DFT results

GaP (gallium monophosphide) (F4̄3m), (111) ISF, ε∥ = +2% (biaxial, in-plane, tension positive), repeat distance 44 Å by r2SCAN meta-GGA (remark: not checked against measurements; a shift away from the gap comes only from the repetition) => calculated band gap narrowing 0.115 eV, valence band edge relative to the perfect crystal's -0.010 eV, conduction band edge relative to the perfect crystal's -0.124 eV
Ge (Fd-3m), intrinsic stacking fault on (111), under 3% compressive strain along the plane's normal, counting the work against that constant stress, repeated every 45 Å by TASK on r2SCAN geometries (remark: not checked against measurements; a shift away from the gap comes only from the repetition) => calculated band gap narrowing 0.088 eV, valence band edge relative to the perfect crystal's -0.033 eV, conduction band edge relative to the perfect crystal's -0.121 eV
AlN (aluminium nitride) (P6₃mc), I1-type BSF on (0001), ε⊥ = +3% (tension positive), energies as enthalpies at the resulting constant normal stress, period 49 Å by TASK on r2SCAN geometries (remark: not checked against measurements) => calculated band gap narrowing 0.094 eV, valence band edge relative to the perfect crystal's 0.063 eV, conduction band edge relative to the perfect crystal's -0.031 eV
ZnS (zinc monosulfide) (F4̄3m), antiphase boundary with (110) as its boundary plane, after a lateral shift from the ideal structure, 2% in-plane biaxial compressive strain, fault spacing 31 Å by r2SCAN meta-GGA (remark: not checked against measurements) => calculated band gap narrowing 1.734 eV, valence band edge relative to the perfect crystal's 1.013 eV, conduction band edge relative to the perfect crystal's -0.720 eV